Computed values

Crystal; System; Functional; Remark; Thermochemical onset at 0 K [eV]
gas-phase dissociative electron attachment e⁻ + tBuCOOH → (CH3)3CCO + OH⁻; parent molecule: pivalic acid; B2GP-PLYP-D3(BJ)//ωB97X-D3(BJ); not checked against measurements; 2.78
electron-induced dipolar dissociation of gaseous Nb(SH)3 into Nb(SH)2⁺ and SH⁻; -; r²SCAN-D4//ωB97X-D3(BJ); "not checked against measurements; the neutral has a lower form"; 8.60
the gas-phase dissociative electron attachment e⁻ + InCl(NMe3) → In(NMe3) + Cl⁻; -; r²SCAN-D4//ωB97X-D3(BJ); not checked against measurements; 1.04
gas-phase dissociative electron attachment e⁻ + Al(vinyl)2 → Al(vinyl) + C2H3⁻; -; ωB97M-V//ωB97X-D3(BJ); not checked against measurements; 1.40
F-loss channel forming Mg(OH)⁻ in DEA to gaseous MgF(OH); -; PBE0-D3(BJ)//ωB97X-D3(BJ); not checked against measurements; 4.68
gas-phase dissociative ionization e⁻ + As(OEt) → As⁺ + OEt + 2 e⁻; -; r²SCAN-D4//ωB97X-D3(BJ); "not checked against measurements; an atom's spin-orbit lowering may be too small; a structure keeps a stray imaginary mode"; 12.61
electron ionization of gaseous InF2(OH) with neutral loss of InF2 to leave OH⁺ and 2 free electrons; -; CCSD(T)//ωB97X-D3(BJ); not checked against measurements; 16.42
gas-phase dissociative ionization e⁻ + SnMeCl3 → SnMeCl2 + Cl⁺ + 2 e⁻; -; B2GP-PLYP-D3(BJ)//ωB97X-D3(BJ); not checked against measurements; 16.62
electron ionization of gaseous SiF3(NCO) with neutral loss of SiF3 to leave NCO⁺ and 2 free electrons; -; ωB97M-V//ωB97X-D3(BJ); not checked against measurements; 17.19
gas-phase ion-pair formation e⁻ + Rh(hfac)(cod) → Rh(cod)⁺ + hfac⁻ + e⁻; cod: 1,5-cyclooctadiene, hfac: hexafluoroacetylacetonato; r²SCAN-D4//ωB97X-D3(BJ); not checked against measurements; 6.73
gas-phase dissociative electron attachment e⁻ + nHexNH2 → CH3CH2CH2CH2CH2⁻ + CH2NH2; parent molecule: hexylamine; r²SCAN-D4//ωB97X-D3(BJ); not checked against measurements; 3.26
electron-induced dipolar dissociation of gaseous Al(SH)2 into Al(SH)⁺ and SH⁻; -; ωB97M-V//ωB97X-D3(BJ); not checked against measurements; 8.42
the gas-phase dissociative electron attachment e⁻ + Cu(acac)(CNMe) → Cu(acac) + CNMe⁻ (as loosely held pieces); CNMe: methyl isocyanide, acac: acetylacetonato; B2GP-PLYP-D3(BJ)//ωB97X-D3(BJ); not checked against measurements; 2.10
dipolar dissociation (DD) channel e⁻ + MoCl4Br → Br⁻ + [MoCl4]⁺ + e⁻ (gas phase); -; PBE0-D3(BJ)//ωB97X-D3(BJ); not checked against measurements; 6.83
gas-phase dissociative electron attachment e⁻ + BMe2(OH) → BMe2⁻ + OH; -; B2GP-PLYP-D3(BJ)//ωB97X-D3(BJ); not checked against measurements; 6.37
gas-phase dissociative electron attachment e⁻ + Ru(allyl)2(CO) → Ru(allyl)(CO)⁻ + allyl; -; ωB97M-V//ωB97X-D3(BJ); "not checked against measurements; a ground state's spin is unsure"; 1.95
Br-loss channel forming Co(CO)2⁻ in DEA to gaseous CoBr(CO)2; -; CCSD(T)//ωB97X-D3(BJ); "not checked against measurements; a ground state's spin is unsure"; 2.50
gas-phase dissociative ionization e⁻ + HfI(NMe2)3 → Hf(NMe2)3 + I⁺ + 2 e⁻; -; B2GP-PLYP-D3(BJ)//ωB97X-D3(BJ); "not checked against measurements; includes a large, rough spin-orbit shift"; 14.70
the gas-phase dissociative electron attachment e⁻ + CO(OH)2 → HOCO2⁻ + H; parent molecule: carbonic acid; B2GP-PLYP-D3(BJ)//ωB97X-D3(BJ); not checked against measurements; 0.95
process e⁻ + Ta(SH)2 → Ta(SH)⁻ + SH (DEA, gas phase); -; PBE0-D3(BJ)//ωB97X-D3(BJ); "not checked against measurements; a ground state's spin is unsure"; 2.97
gas-phase ion-pair formation e⁻ + GaMe2(nPr) → GaMe(nPr)⁺ + CH3⁻ + e⁻; -; PBE0-D3(BJ)//ωB97X-D3(BJ); not checked against measurements; 8.92
gas-phase dissociative electron attachment e⁻ + AlCl2(dmae) → AlCl(dmae) + Cl⁻; dmae: 2-dimethylaminoethoxo; B2GP-PLYP-D3(BJ)//ωB97X-D3(BJ); not checked against measurements; 1.88
CFCl2 + H⁺ + 2e⁻ channel in the electron ionization of gas-phase CHFCl2; -; B2GP-PLYP-D3(BJ)//ωB97X-D3(BJ); this method's mean absolute error is over its lab check's limit; 17.61
gas-phase dissociative ionization e⁻ + SrCp → Sr⁺ + Cp + 2 e⁻; -; ωB97M-V//ωB97X-D3(BJ); not checked against measurements; 8.63
gas-phase EI fragmentation RuH2(CO) + e⁻ → [RuH(CO)]⁺ + H + 2e⁻; -; r²SCAN-D4//ωB97X-D3(BJ); not checked against measurements; 11.08
gas-phase ion-pair formation e⁻ + ZrEt4 → ZrEt3⁺ (rearranged) + C2H5⁻ + e⁻; -; PBE0-D3(BJ)//ωB97X-D3(BJ); not checked against measurements; 8.09
the gas-phase dissociative electron attachment e⁻ + SiH3Cl → SiH2Cl + H⁻; -; r²SCAN-D4//ωB97X-D3(BJ); not checked against measurements; 3.01
process e⁻ + RuCl(OH) → RuCl⁻ + OH (DEA, gas phase); -; B2GP-PLYP-D3(BJ)//ωB97X-D3(BJ); not checked against measurements; 2.38
gas-phase EI fragmentation CH2FBr + e⁻ → [CH2F]⁺ + Br + 2e⁻; -; CCSD(T)//ωB97X-D3(BJ); -; 11.89
gas-phase ion-pair formation e⁻ + SnH3(NHtBu) → SnH2(NHtBu)⁺ + H⁻ + e⁻; -; PBE0-D3(BJ)//ωB97X-D3(BJ); not checked against measurements; 8.87
the gas-phase ion-pair formation e⁻ + ZnMe(nPr) → Zn(nPr)⁺ + CH3⁻ + e⁻; -; r²SCAN-D4//ωB97X-D3(BJ); not checked against measurements; 9.93
gas-phase dissociative electron attachment e⁻ + TiCp(NH2)2 → TiCp(NH2)⁻ + NH2; -; PBE0-D3(BJ)//ωB97X-D3(BJ); "not checked against measurements; a ground state's spin is unsure"; 3.78